Computed values

Crystal & Theory & Binding of NF3 [kJ/mol] & Density [g/cm³] & Largest sphere that fits [Å] & Largest sphere that passes [Å] \\
\hline
Mg2(difluoroterephthalate)(terephthalate)(dabco) at +1% strain & PBE-D3 & 16.7 & 0.716 & 9.36 & 7.6 \\
[Mg$_{2}$(adc)₂(dabco)] (adc = acetylenedicarboxylate) & PBE-D4 & 16.6 & 0.752 & 6.91 & 5.7 \\
Mg2(difluoroterephthalate)(terephthalate)(dabco) & PBE-D3 & 15.8 & 0.726 & 9.21 & 7.4 \\